TiPd5Si4 (space group P4/mmm, no. 123), in the TiRu5Si4 lattice
functional: DFT-LDA
D(E) averaged from about 0.2 eV below to about 0.2 eV above E_F: 0.563 states/eV per atom
maximum site-projected spin moment: 0.000 Bohr magnetons